Formula	Space group	Theory	Result
Co<sub>3</sub>Be<sub>2</sub>B<sub>4</sub>	P6/mmm	r2SCAN	density 5.82 g/cm³; cohesive energy 5.37 eV/atom; states at Fermi level 0.17 per eV per atom
silver thiophosphate	C2	r2SCAN+rVV10	density 4.82 g/cm³; energy above competing phases 12 meV/atom; cohesive energy 3.41 eV/atom
Rh<sub>3</sub>Pd<sub>2</sub>In<sub>6</sub>	P4/mmm	PBE	formation energy -0.40 eV/atom
Na3Li	R-3m	r2SCAN	volume 33.5 Å³/atom